First-principles data

With SevenNet-l3i5 (machine-learned potential), we obtain for MgCdSn₂Se₄ in Cmmm (ε_[001] = -1.6%, uniaxial) an elastic strain energy of 1.071 meV/atom and a tension-positive uniaxial stress of -0.857 GPa.
With r²SCAN+rVV10, we obtain for GeSb₂S₄ in R3m (ε_[0001] = -0.5%, uniaxial) an elastic strain energy of 0.052 meV/atom and a tension-positive uniaxial stress of -0.136 GPa.
With PET-MAD-S 1.6 (machine-learned potential), we obtain for TaZrN₂ in P6̄ a lowest optical phonon frequency at Γ (imaginary shown as negative) of 147.6 cm⁻¹.
Calculations on a nanosheet of TaAsCl (+1.6% uniaxial strain along the shortest lattice vector) with DFT-PBE (remark: doubtful: the cells may differ in a second way, such as a distortion that only some of them made, so their differences needn't come from the stated change) yield an electronic DOS in a window of about ±0.2 eV centered on the Fermi energy of 0.446 states/eV per atom, an elastic strain energy of -5.185 meV/atom and a σ2D (uniaxial, tensile positive) of -2.007 N/m.
Calculations on W₂MoSi₆ in C222 with optB88-vdW (remark: without LO-TO splitting) yield a highest optical phonon frequency at Γ of 403 cm⁻¹.
Calculations on rock-salt YSe in Fm3̄m (biaxially strained by +2.4% in the (001) plane, cell otherwise fixed) with DFT (LDA) (remark: without LO-TO splitting) yield a highest optical phonon frequency at Γ of 223 cm⁻¹.
Calculations on Ge₂VBiS₅ in P3m1 with rVV10 yield a maximum spin magnetic moment on a single atom of 1.820 Bohr magnetons.
Calculations on Nb₂W₂Se₇Te in Cm (+3% (100) biaxial strain) with PBE+D3(BJ) yield a theoretical energy band gap of 0.00 eV.
With DFT-PBEsol, we obtain for Na₃SbAs₂Cl₂ in Fmm2 a maximum first-shell bond length around sodium of 3.587 angstrom.
Calculations on Mo₃Sb₇ in Im3̄m with DFT (LDA) yield an electronic DOS in a window of about ±0.4 eV centered on the Fermi energy of 0.832 states/eV per atom.
With DFT-PBE, we obtain for ZrSiGe₂ in P3m1 an electronic DOS in a window of about ±0.2 eV centered on the Fermi energy of 0.411 states/eV per atom and a mean Fermi velocity ⟨vF⟩ of 2.021 10⁵ m/s.
Calculations on FeRuCo₆Si₈ in R3 with DFT-PBE (remark: doubtful: it includes the strain energy of another functional's geometry) yield a ΔEf of -0.54 eV per atom.